Simulation summary

compound & system & method & remark & result \\
\hline
Ge(100)-(2×1), with one H on each dimer atom, after replacing 1.6 H per nm² by Cl & 1.28 nm² cell & HSE06//r2SCAN+rVV10 & r2SCAN+rVV10 missed its lab check on level shifts & E_VBM − E_vac for the upper half of the slab -5.69 eV; lowest unoccupied state in the upper half of the slab, referenced to the vacuum level -3.93 eV \\
bare θ-TaN(0001), ending in Ta & Si atom (in C2H6Si; bonded to 2 C, and to 3 Ta of the surface) of reacted SiMe3Cl (split into C2H6Si (on Ta), CH3 (on Ta) and Cl (on Ta)), surface coverage 1.12 nm⁻² & PBEsol ΔSCF on r2SCAN+rVV10 geometries & its lab check passed, but had no case like this; the surface is metastable, as it has a lower form; other products may be lower & Si 2p3/2 BE (vs. E_F, one-point calibration to experiment) 99.49 eV \\